Y<sub>5</sub>TaN<sub>6</sub> (P6<sub>3</sub>/mmc, hexagonal)
functional: r2SCAN
shear modulus: 136 GPa
Young's modulus: 332 GPa

zinc molybdate (I-4, tetragonal), (100) surface plane, on: cation
functional: r2SCAN+U
energy of adsorption of H<sub>2</sub>O at a metal or metalloid ion site: -0.81 eV
energy of adsorption of NH<sub>3</sub> at a metal or metalloid ion site: -1.21 eV
H<sub>2</sub>O adsorption energy minus NH<sub>3</sub> adsorption energy on a metal/metalloid cation: 0.40 eV

RaHfN<sub>2</sub> (Cmce, orthorhombic)
functional: r2SCAN+rVV10
mass density: 8.64 g/cm3
E<sub>compound</sub> − E<sub>competing</sub> phases: 134 meV atom⁻¹
E<sub>coh</sub>: 5.89 eV/atom

Ti<sub>21</sub>W<sub>2</sub>O<sub>48</sub> (P2/m, monoclinic)
functional: r2SCAN+U
ΔH<sub>f</sub>: -3.1 eV/atom